DFT results

## Ba2Mn2As2O [C2/m]
r2SCAN results
field gradient Vzz (Ba): 4.17 ×10²¹ V/m²
field gradient's asymmetry (Ba): 0.18
quadrupole coupling size (Ba): 23.8 MHz
highest NQR line (Ba): 12.0 MHz
field gradient Vzz (Mn): -1.70 ×10²¹ V/m²
field gradient's asymmetry (Mn): 0.82

## CrGeSe3 [P21/m]
r2SCAN+rVV10 results
field gradient Vzz (Cr): 1.46 ×10²¹ V/m²
field gradient's asymmetry (Cr): 0.16
quadrupole coupling size (Cr): 5.31 MHz
highest NQR line (Cr): 2.66 MHz
field gradient Vzz (Ge): -2.29 ×10²¹ V/m²
field gradient's asymmetry (Ge): 0.58

## Hf3Rh2Zn3 [P-62m]
r2SCAN results
field gradient Vzz (Zn): -4.22 ×10²¹ V/m²
field gradient's asymmetry (Zn): 0.70
quadrupole coupling size (Zn): 12.4 MHz
highest NQR line (Zn): 3.46 MHz

## Ba2LaCu3O6 [P4/mmm]
r2SCAN+U results
field gradient Vzz (Ba): 13.8 ×10²¹ V/m²
field gradient's asymmetry (Ba): 0.00
quadrupole coupling size (Ba): 78.5 MHz
highest NQR line (Ba): 39.3 MHz
field gradient Vzz (La): -11.3 ×10²¹ V/m²
field gradient's asymmetry (La): 0.00